Compound & Symmetry & Case & Method & Lattice parameter along the a axis [Å] & Cell parameter along the b axis [Å] & Lattice constant c [Å] & Average distance from the impurity site to the 4 nearest atoms [Å] & Volumetric strain based on volume per atom [%] \\
\hline
Ca2TiNi3As4 & C222 & Sn substituting for As (site 2 of 3), 1 in 12 & PBEsol & 5.783 & 5.771 & 10.14 & 2.497 & 1.349 \\